| formula | symmetry | method | volume [Å³/atom] |
|---|---|---|---|
| PuSb2 | Cmce | PET-OMat-S (machine-learned potential) | 27.4 |